[DFT (r2SCAN)] Ca7Ag2Au2 (Imm2): interband ε_2 at 0.5 eV = 65, interband ε_2 at 0.75 eV = 42, interband ε_2 at 1 eV = 31, interband ε_2 at 1.25 eV = 24, interband ε_2 at 1.5 eV = 19, interband ε_2 at 2 eV = 7.5
[r²SCAN shifted to the HSE06 gap] Cs2MgFe(CN)6 (Fm-3m): energy at which direct absorption first reaches 10 per micrometre = 6.19 eV, direct absorption coefficient at 589 nm = 0.00 per μm, ideal solar cell efficiency for a 0.5 μm thick absorber with direct absorption only = 0.0 %
[DFT (r2SCAN)] TaMn4Ir (F-43m): interband ε_2 at 0.5 eV = 61, interband ε_2 at 0.75 eV = 35, interband ε_2 at 1 eV = 39, interband ε_2 at 1.25 eV = 44, interband ε_2 at 1.5 eV = 41, interband ε_2 at 2 eV = 36
[DFT (r2SCAN)] SrYIr4 (F-43m): occupation n_4d per Y atom = 2.1, centre of gravity of the occupied Y 4d states with respect to the Fermi energy = -2.79 eV, occupation n_5d per Ir atom = 8.1, centre of gravity of the occupied Ir 5d states with respect to the Fermi energy = -2.72 eV
[DFT (r2SCAN)] Cu12Sb3AsS16 (Amm2): density of states at the Fermi level with spin-orbit coupling = 0.09 per eV per atom
[r²SCAN+rVV10] BaLaCuTeSe2 (Cmcm): n-type DOS effective mass = 0.76 m_e, effective density of states for electrons at T = 300 K = 1.7e+19 cm^-3, energy offset of the second conduction band from the first = 0.34 eV, hole effective mass = 0.72 m_e, density-of-states mass m_d* for holes = 0.99 m_e, VB effective density of states at 300 K = 2.5e+19 cm^-3
[r²SCAN+rVV10] Rb3Ce2MgS6 (C2/m): net spin moment = 0.08 μB per atom
[DFT (r2SCAN)] K3Cm(AsO4)2 (P21/m): mean atomic volume = 15.6 A^3/atom